## amorphous Ga2O3, O vacancy (charge +1; the missing O was bonded to 3 Ga; nearest metals Ga at 1.8 Å, Ga at 1.8 Å, Ga at 1.9 Å, Ga at 3.4 Å and Ga at 3.5 Å)
HSE results
remark: not checked against measurements; a learned potential made the glass
E_q − ½(E_(q−1) + E_(q+1)) (> 0: charge state q never stable): 0.46 eV

## cyclo[CH(O)CH2CH2CHCHCH2CH2CH]* + * → cyclo[CCH2CH2CH(O)CHCH2CH2CH]* + H* over Ru(0001)
RPBE//rev-vdW-DF2 results
remark: not checked against measurements
ΔE of reaction with adsorbates at infinite separation: -0.37 eV

## amorphous In-Ga-Zn oxide (In:Ga:Zn = 2:2:1), In atom (bonded to 7 O; to 6 O without the defect; 2.81 Å from the defect) at interstitial H (charge -1; as a hydroxyl; nearest metals Zn at 2.4 Å, In at 2.7 Å, In at 2.8 Å, Ga at 2.9 Å and In at 3.1 Å)
r²SCAN results
remark: not checked against measurements; a learned potential made the glass; metals trap two of the electrons, and in HSE06 such forms are almost never as stable as charge +1; without the cell's charged background, about 0.2 eV higher per unit of positive charge; with the core hole its sign may differ
initial-state ΔBE(In 1s) vs. the In mean in the defect-free film: 0.15 eV
ΔE_B(In 1s, initial state) with respect to the same site in the defect-free cell: -0.20 eV

## dissociative electron attachment to gas-phase C2F5I yielding CF3CFI⁻ + F, parent molecule: pentafluoroiodoethane
r²SCAN-D4//ωB97X-D3(BJ) results
remark: not checked against measurements
thermochemical onset at 0 K: 2.65 eV

## surface decomposition of CH3N* to CH2N* + H* on the Al termination of RuAl(100)
rev-vdW-DF2 results
remark: not checked against measurements
ΔE of reaction with adsorbates at infinite separation: 0.30 eV

## aminated monoclinic HfO2(001), with 3.8 bridging NH2 and 3.8 bridging OH per nm², surface Hf atom (bonded to 5 O and N, and to Br of the adsorbate; 1.2 Å below the adsorbate-free surface's top heavy atom) beside reacted HBr (split into Br (on Hf) and H (on O)), coverage 0.95 per nm²
r²SCAN on r²SCAN+rVV10 geometries results
remark: the surface is metastable, as it has a lower form; other products may be lower
ground-state Bader charge of Hf: 2.58 e
Bader charge on Hf in the core-hole state, including the charge of the hole: 2.69 e

## wurtzite AlN in which Zn replaces 18.8% of the cations and 6.25% of the N sites are left vacant for charge compensation, stress-free, one quasi-random Al39Zn9N45 cell, lowest unconstrained path found for polarization reversal in 48 formula units
r²SCAN results
remark: not checked against measurements
ferroelectric switching energy barrier: 72.3 meV per formula unit

## a single Mo adatom on Mo(110) with Cu in a quarter of its top layer
GGA-PBEsol results
remark: the same calculation in r2SCAN+rVV10 missed its lab check on metal adatoms; the added element's arrangement is assumed
ΔE_ads from the free atom (negative = exothermic): -5.801 eV

## Cu native-oxide surrogate, Cu2O(100) with 5.6 bridging OH per square nanometer, reaction Ru(tmm)(CO)3 → Ru(tmm)(CO)2* + CO (Ru(tmm)(CO)3 = tricarbonyl(trimethylenemethane)ruthenium) at a full inhibitor layer of (dimethylamino)trimethylsilane (bound by SiMe3(NMe2) + H* → SiC3H9* + C2H7N; 2.8 per nm²), 1.43 nm² cell, gas at 10 Pa
transition-state theory on optB88-vdW//r²SCAN+rVV10 results
remark: not checked against measurements; from a constrained structure, not a true saddle; with estimated vibrations
log10 of the rate constant from the adsorbed state in s⁻¹ at 250 °C: -24.8

## hydroxylated α-cristobalite SiO2(101) surface with a single-silanol density of 4.9 OH/nm², etch step (*CH2)2(*O)SiF + H2O(g) → (*CH2)(*O)SiF(OH) + *CH3 (H2O breaking the Si-C back bond; CH2 in place of two of the site's O neighbours), 1.63 nm² cell
RPBE//r²SCAN+rVV10 results
remark: not checked against measurements
energy of adsorption before the reaction step (negative if bound): -0.29 eV
ΔE from the separated reactants to the product: 0.28 eV

## reaction CH3C(O)OOH + Ge(OH)(GeH3)(SiH3)2 → CH3COOH + Ge(OH)(GeH3)(SiH3)(OSiH3) in aqueous solution, undissociated molecules at 1 mol/L in pure water, no explicit solvent
ωB97M-V/SMD//B3LYP-D4 results
remark: checked against only a few measurements
change in Gibbs energy on reaction at 25 °C: -446.8 kJ mol⁻¹
electronic reaction energy ΔE: -452.0 kJ mol⁻¹

## Pb2ZrTiO6 in R3m, W on Pb's site, on the 3a site with 9 O neighbours at a mean 2.77 Å
r²SCAN with HSE06 band edges results
remark: a charge may not be stable
ZPL for capture of a valence-band hole (initial charge state +3): 2.36 eV
reorganization energy for hole capture by the q = +3 defect: 1.07 eV
full width at half maximum of the emission band at 300 K for hole capture at charge +3: 0.65 eV

## the third intermediate in the aqueous cleavage of the Si-N bond of SiF3-NH2 (a cluster model of silicon nitride) by H3PO4, 3 further explicit waters, etchant at 1 mol/L, associative path; at this point: adduct
ωB97M-V/SMD//B3LYP-D4 results
Wiberg index of the scissile Si–N bond to the leaving group: 0.46
IAO partial charge of the central Si: 1.95 e
IAO partial charge of the leaving nitrogen atom: -0.77 e

## hydroxylated α-Al2O3(0001) (15.3 bridging OH/nm²), Zn atom (bonded to 2 C, and to O of the surface) of intact adsorbed ZnEt2, coverage 0.73 per nm²
PBEsol ΔSCF on r²SCAN+rVV10 geometries results
remark: not checked against measurements
core-level Zn 2p3/2 binding-energy shift (relative to Zn bonded to 2 C in gaseous ZnEt2): -2.42 eV

## amorphous Ga-Zn mixed oxide with a molar Ga-to-Zn ratio of 1:2, Ga atom (bonded to 5 O; to 4 O without the defect; 3.92 Å from the defect) at interstitial H (charge -1; as H on metal; nearest metals Zn at 1.6 Å, Zn at 1.6 Å, Zn at 2.6 Å, Zn at 2.8 Å and Zn at 3.5 Å)
LAK on r²SCAN geometries results
remark: such values missed their lab check; a learned potential made the glass; usually not the lowest form at this charge; includes a lasting rearrangement of the glass
nuclear quadrupole coupling constant C_Q of ⁷¹Ga: 22.8 MHz

## monoclinic zirconia, interstitial nitrogen, charge -1, on the O site with 3 Zr at 2.05 to 2.16 Å
r²SCAN results
remark: such values missed their lab check
O 1s XPS binding energy shift from the pristine host (initial-state approximation, one atom 4.4 Å away from the defect center): -0.30 eV